Calculated properties

HSE06 ΔSCF on r²SCAN geometries run on a-InGaZnO₄ at a low density of 4.75 g/cm³, Zn atom (neighbours O at 1.89, 1.94 and 2.16 Å; H at 1.82 Å; nearest metal Zn at 2.83 Å; 1.82 Å from the defect) at an O vacancy holding two H (charge 0; as two H on metals; the missing O was bonded to 1 In and 3 Zn; nearest metals Zn at 1.9 Å, In at 2.0 Å, Zn at 2.1 Å, Zn at 2.9 Å and Zn at 3.1 Å) (remark: not checked against measurements; a learned potential made the glass) finished: ΔBE(Zn 2p) relative to the Zn mean in the defect-free film = 0.43 eV